{"compound": "CdMnSeTe", "space_group": "Cm", "system": "uniaxial strain ε = -0.75% along [100]", "method": "HSE06", "largest local magnetic moment (spin contribution) [Bohr magnetons]": 4.285}
{"compound": "Cu2CdSnO4", "space_group": "P-3m1", "system": "at 5 GPa", "method": "HSE06", "largest local magnetic moment (spin contribution) [Bohr magnetons]": 0.212}
{"compound": "Cs4CuNiF8", "space_group": "P4/mmm", "method": "PBE+U", "largest local magnetic moment (spin contribution) [Bohr magnetons]": 1.850}
{"compound": "MnFePt6", "space_group": "Fm-3m", "method": "PBE", "largest local magnetic moment (spin contribution) [Bohr magnetons]": 3.773, "Poisson's ratio (Hill)": 0.332, "vL (polycrystal) [km/s]": 4.340, "polycrystalline shear wave velocity [km/s]": 2.177, "Debye temperature derived from elastic moduli [K]": 294.5}